Calculated properties

Ba3Sr2Ta2Nb2O15 in P3m1 was studied in vdW-DF, where its CBM effective mass equals 0.82 mₑ. Within DFT-PBEsol, triclinic TaLi4KO5 in P-1, no. 2 (remark: doubtful) is found to have a CBM effective mass of 3.84 mₑ. orthorhombic Al5GaAsP5 in Pmm2, no. 25 was studied in DFT (LDA), where its CBM effective mass equals 0.31 mₑ. rhombohedral ScYLa2O6 in R3, no. 146 was studied in AM05, where its CBM effective mass equals 1.41 mₑ. Within DFT (LDA), Bi4S3Te3 in Cm is found to have a CBM effective mass of 0.31 mₑ. A nanosheet of trigonal Sn4TeS3Se4 in P3m1, no. 156 (2L) was studied in revPBE+D3(BJ), where its CBM effective mass equals 0.34 mₑ. A sheet of 2H-SnS2 in P-3m1 (3 layers) was studied in PBE+D3, where its CBM effective mass equals 0.38 mₑ. A nanosheet of SnHf2S3O3 was studied in DFT-PBEsol, where its CBM effective mass equals 1.14 mₑ. Within DFT-PBEsol, rhombohedral Sc2Li2Te3Se in R3m, no. 160 is found to have a CBM effective mass of 1.61 mₑ. Within DFT (LDA), rhombohedral InAlO3 in R3c, no. 161 is found to have a CBM effective mass of 0.27 mₑ. Within DFT-PBEsol, triclinic Zn4Cd8SeS7Te4 in P1, no. 1 is found to have a CBM effective mass of 0.10 mₑ. Within PBE+D3(BJ), trigonal MgHgS2 in P3m1, no. 156 is found to have a CBM effective mass of 0.12 mₑ.